DFT results

SiO₂ (amorphous, 4.1 surface OH per nm²), C atom (in a molecule with no bond to the surface; bonded to 3 H and C; one of 3 alike) of intact adsorbed tBuCOOH, surface coverage 0.69 nm⁻²
functional: r2SCAN+rVV10
remark: one small patch, and a learned potential made the glass; the surface is metastable, as it has a lower form
carbon–hydrogen bond length: 1.09 Å
C-C bond distance: 1.54 Å
vertical distance above the highest heavy atom of the adsorbate-free surface: 1.2 Å